First-principles data

| formula | space group | system | method | hole mass (harmonic mean over directions) [m_e] |
|---|---|---|---|---|
| Ga2TeS | P-3m1 | sheet, 1 layer | TM | 0.188 |